| compound | space group | case | theory | remark | calculated electronic band gap [eV] |
|---|---|---|---|---|---|
| Ag-Al compound Ag2Al | P-62m | - | HSE12s | - | 0.00 |
| hafnium nickel zinc nitride (Hf2NiZnN) | P4/nmm | (100) surface, 8.5 Å thick layer | HSE12 | - | 0.00 |
| La-Rh-Zn compound LaRh2Zn5 | Immm | (010) surface, 3.7 Å thick layer | HSE06 | - | 0.00 |
| Ti-V-Sn compound TiVSn | I4/mmm | (001) surface, 7.1 Å thick layer | HSE06 | - | 0.00 |
| rubidium silver sulfide (RbAgS3) | C2/c | - | HSE06 | - | 2.43 |
| scandium bismuth telluride (Sc2BiTe) | R-3m | (11-20) surface, 4.2 Å thick layer | LDA | - | 0.00 |
| SrAg2Te2 | C2/c | (001) surface, 13.5 Å film | HSE06 | - | 1.66 |
| BiSc3Se4S2 | P21/m | - | HSE06 | - | 2.04 |
| calcium nickel manganese oxide (Ca3NiMnO6) | R-3c | - | mBEEF | not the ground state | 2.21 |
| Y-Pt-Ga-Sn compound Y3PtGa3Sn2 | P-62m | (10-10) surface, 12.5 Å thick layer | HSE06 | - | 0.00 |
| La2Al2Se | - | (11-20) film, about 9 Å thick (on the ordered crystal's own axes), with Lu for the outermost La | HSE06 | - | 0.00 |
| Pt3SeTe5 (10-10) surface | P31m | 6.0 Å thick layer | PBEsol | - | 0.00 |
| lanthanum ruthenium cobalt boride (LaRuCoB2) | I-4m2 | - | PBEsol | - | 0.00 |
| FeNbGe2 | P4/nmm | - | PBEsol+DMFT | - | 0.00 |
| MgYAuAg | - | (110) film, about 7 Å thick, with Hg for the outermost Ag | HSEsol | - | 0.00 |
| zirconium niobium aluminum carbide (ZrNb3Al2C2) | P3m1 | - | PBEsol | - | 0.00 |
| Y2AuCuSi2 | P-6m2 | (11-20) surface, 6.3 Å film | HSE06 | - | 0.00 |
| titanium nickel silicide (TiNi2Si6) | P-3m1 | (10-10) surface, 6.4 Å thick layer | HSEsol | - | 0.00 |
| calcium indium fluoride (CaInF6) | Fm-3m | (001) surface, 12.9 Å thick layer | HSE06 | - | 0.00 |
| Zr2Hf4C3O2 | C2 | - | r2SCAN+rVV10 | - | 0.00 |
| Au-Cu-Zn compound Au2CuZn4 | R-3m | (0001) surface, 13.6 Å thick layer | HSEsol | - | 0.00 |
| CuBC4N4 | P-43m | - | WC | - | 3.27 |
| Y6As2P3Bi | C2 | - | HSE06 | - | 0.00 |
| Nb-Co-In compound Nb2Co2In | P4/mbm | (100) surface, 14.0 Å thick layer | r²SCAN | - | 0.00 |